With DFT (PBEsol), we obtain for MoTiV2O8 [Cmm2, no. 35] a ΔHf of -2.47 eV per atom.
Calculations on neutral interstitial vanadium in VW3S5Se3 [P3m1, no. 156] (calculated in a cell of 36 atoms) with PBEsol+DMFT yield a max. long-lived d moment (PM state) of 2.356 Bohr magnetons and a maximum equal-time d-shell moment of 2.696 Bohr magnetons.